rev-vdW-DF2//r²SCAN+rVV10 run on Si(110), each top Si atom capped by one H, after adsorption of 4.8 HCl nm⁻², reaction HCl(g) → HCl(surface, split or whole), 1.25 nm² cell (remark: r2SCAN+rVV10 missed its lab check on metals; a rebuilt layer, which a real surface needn't reach) finished: mean ΔE_rxn from 3.2 nm⁻² up to this coverage = -0.71 eV
RPBE//r²SCAN+rVV10 run on H-capped Ge(111) (H:Ge = 1:1 in the top layer) carrying 0.8 adsorbed O per nm², reaction 1/2 O2(g) → O(surface), 1.25 nm² cell (remark: r2SCAN+rVV10 missed its lab check on metals) finished: ΔEr averaged over coverage from 0 to this value = -2.27 eV
RPBE//r²SCAN+rVV10 run on (10-10)-oriented β-phase Si3N4, starting from a bare surface, with 13.6 adsorbed H per square nanometer, reaction H(g) → H(surface), 1.32 nm² cell (remark: not checked against measurements; a rebuilt layer, which a real surface needn't reach) finished: ΔEr averaged over coverage from 0 to this value = -3.12 eV
r²SCAN+rVV10 run on initially clean Rh(100) after adsorption of 7.0 Br atoms per nm², reaction HBr(g) → Br(surface) + 1/2 H2(g), 1.15 nm² cell (remark: this method missed its lab check; its electronic state is in doubt; r2SCAN+rVV10's magnetism here may be an artefact) finished: ΔEr averaged over coverage from 0 to this value = -1.89 eV
RPBE//r²SCAN+rVV10 run on initially bare 4H-SiC(11-20) after adsorption of 22.4 O per nm², reaction O(g) → O(surface), 1.07 nm² cell (remark: r2SCAN+rVV10 missed its lab check on metals; a lower structure may exist; a rebuilt layer, which a real surface needn't reach) finished: ΔEr averaged over coverage from 0 to this value = -5.95 eV